Computed values

With optB86b-vdW, we obtain for Ba2SeI2 (Ibam) (remark: doubtful) a harmonic mean of the directional hole effective masses of 1.977 m0.

Calculations on monoclinic SnSi5C6 (Cm) (+0.75% [001] uniaxial strain) with DFT (PBE) yield a harmonic mean of the directional hole effective masses of 0.695 m0, a strain energy E_s of 0.821 meV atom⁻¹ and a σ (uniaxial, tension positive) of 3.285 GPa.

Calculations on hexagonal CaFCl (P6_3/mmc) (-0.75% [1-100] uniaxial strain) with DFT (PBE) yield a harmonic mean of the directional hole effective masses of 1.394 m0, a strain energy E_s of 0.145 meV atom⁻¹ and a σ (uniaxial, tension positive) of -0.328 GPa.

Calculations on HfF2I2 (Cmmm) with DFT-LDA yield a harmonic mean of the directional hole effective masses of 0.731 m0.

Calculations on a two-dimensional (2D) nanosheet of Bi2Sb4Se6Te3 (isotropic in-plane strain of +2.4%) with GLLB-SC yield a harmonic mean of the directional hole effective masses of 1.064 m0.

With GLLB-SC, we obtain for CdSiAs2 (I-42d) (on the lattice of ZnSiAs2) a harmonic mean of the directional hole effective masses of 0.277 m0.

Calculations on monoclinic magnesium cadmium zinc sulfide (MgCd2Zn2S5) (C2/m) with DFT (PBE) (remark: doubtful: the gap is so narrow that the bands may be inverted) yield a harmonic mean of the directional hole effective masses of 0.477 m0.

Calculations on tetragonal aluminum indium nitride (AlInN2) (P4/mmm) (in the unit cell of ScInN2) with SCAN (remark: doubtful) yield a harmonic mean of the directional hole effective masses of 0.447 m0.

With GLLB-SC, we obtain for wurtzite SnC (under biaxial strain of +1.5% in the (0001) plane) a harmonic mean of the directional hole effective masses of 0.187 m0.

With DFT-LDA, we obtain for LiAuI4 (P21/c) (+1% biaxial strain in the (001) plane) a harmonic mean of the directional hole effective masses of 0.823 m0.

With optB88-vdW, we obtain for rhombohedral scandium indium gallium oxide (Sc2InGaO6) (R32) (R32-ordered, unlike-pair fraction 100%) (remark: doubtful) a harmonic mean of the directional hole effective masses of 2.342 m0.

With MS2, we obtain for monoclinic gallium aluminum phosphide (Ga3AlP4) (Cm) a harmonic mean of the directional hole effective masses of 0.316 m0.

With optB88-vdW, we obtain for rhombohedral magnesium zinc oxide (Mg4Zn3O7) (R-3m) a harmonic mean of the directional hole effective masses of 1.257 m0.

With DFT-LDA, we obtain for orthorhombic barium titanium oxide (BaTiO3) (Amm2) (remark: doubtful) a harmonic mean of the directional hole effective masses of 1.375 m0.

Calculations on trigonal Zr2S3Se (P3m1) with DFT-LDA yield a harmonic mean of the directional hole effective masses of 0.285 m0.

With r2SCAN meta-GGA, we obtain for Sc3AlN4 (Pm) (on the lattice of In3AlN4) (remark: doubtful) a harmonic mean of the directional hole effective masses of 2.493 m0.

With rev-vdW-DF2, we obtain for paraelectric SbSI (Pnma) (+2.4% uniaxial strain along [010], other dimensions held) (remark: doubtful) a harmonic mean of the directional hole effective masses of 0.577 m0.

Calculations on monoclinic SnGeSi4N8 (Pm) (+2.4% axial strain along [100] at fixed cross-section) with PBE+D3 yield a harmonic mean of the directional hole effective masses of 1.384 m0.

Calculations on Ba2In2O5 (Ima2) with optB88-vdW (remark: doubtful) yield a harmonic mean of the directional hole effective masses of 0.747 m0.

With DFT (PBEsol), we obtain for monoclinic Lu4Ag2LiCuS8 (Cm) a harmonic mean of the directional hole effective masses of 0.572 m0.

With DFT (PBEsol), we obtain for tetragonal ZrGeO4 (P-4m2) (P = 6 GPa) (remark: doubtful) a harmonic mean of the directional hole effective masses of 1.458 m0.

With rVV10, we obtain for trigonal GeBi3SbTe7 (P3m1) (under biaxial strain of -2.25% in the (0001) plane) a harmonic mean of the directional hole effective masses of 0.094 m0, a strain energy E_s of 7.189 meV atom⁻¹ and an average in-plane stress (tensile positive) of -1.536 GPa.

With r2SCAN+D3(BJ), we obtain for GeS2 (Ibam) (+2.4% biaxial strain in the (001) plane) a harmonic mean of the directional hole effective masses of 2.094 m0, a strain energy E_s of 1.919 meV atom⁻¹ and an average in-plane stress (tensile positive) of 0.455 GPa.

With DFT-LDA, we obtain for rhombohedral Hf-Zr-Ni-Sn compound HfZrNi2Sn2 (R3m) (-2% [0001] uniaxial strain) a harmonic mean of the directional hole effective masses of 0.568 m0, a strain energy E_s of 4.782 meV atom⁻¹ and a σ (uniaxial, tension positive) of -4.188 GPa.

Calculations on trigonal lanthanum yttrium oxide (LaYO3) (P3m1) with mBJ (remark: doubtful) yield a harmonic mean of the directional hole effective masses of 1.562 m0.

Calculations on tetragonal H2S (P4_2nm) with r2SCAN+D3(BJ) (remark: doubtful) yield a harmonic mean of the directional hole effective masses of 1.319 m0.

With GLLB-SC, we obtain for tetragonal NbNO (I4_1md) (P = 4 GPa) a harmonic mean of the directional hole effective masses of 0.651 m0.

With DFT (PBE), we obtain for rhombohedral lanthanum silver oxide (LaAgO2) (R-3m) (remark: doubtful) a harmonic mean of the directional hole effective masses of 2.304 m0.

With DFT (PBE), we obtain for a two-dimensional (2D) nanosheet of SnBiSbTe4 a harmonic mean of the directional hole effective masses of 0.723 m0.

Calculations on tetragonal LaOBiS2 (P4/nmm) (+1.5% [110] uniaxial strain) with PBE+rVV10L yield a harmonic mean of the directional hole effective masses of 1.768 m0.

With DFT (PBE), we obtain for beta-BiF3 (under biaxial strain of -4.5% in the (001) plane, other dimensions fixed) (remark: doubtful) a harmonic mean of the directional hole effective masses of 4.517 m0.

Calculations on orthorhombic scandium lead niobium oxide (ScPb2NbO6) (Amm2) with WC yield a harmonic mean of the directional hole effective masses of 0.596 m0.